Computed values

La2Ni4AsPN2 (Amm2) | DFT-PBEsol | formation energy -0.91 eV per atom
Ti3In (Pm-3n) | DFT (LDA) | density of states within about 0.4 eV of the Fermi level 1.454 states/eV per atom
SnGe7Si4 (Pm), V_Ge× (site 2 of 7), 24-atom cell, chemical potentials of the pure elements | DFT (LDA) (remark: doubtful: it includes the strain energy of another functional's geometry) | formation energy 2.38 eV
alpha-Pt2Si, Pb_Si, 1-in-8 replacement | PET-OMat-S (machine-learned potential) | substitution energy 3.02 eV
Au2Cu4MgZn (C222) | PET-MAD-S 1.6 (machine-learned potential) | formation energy -0.17 eV per atom
CoPt2Ni3 (P-3m1) | DFT (r2SCAN) | formation energy -0.01 eV per atom
CdSn5O6 (Pm), atomically thin sheet, 1L nanosheet | MACE-MPA-0 (machine-learned potential) (remark: doubtful: it includes the strain energy of another functional's geometry) | formation energy -1.27 eV per atom
ordered TaVSi2As0.5P1.5 (I4mm) | hybrid DFT (HSE06) | volume 14.2 Å³ per atom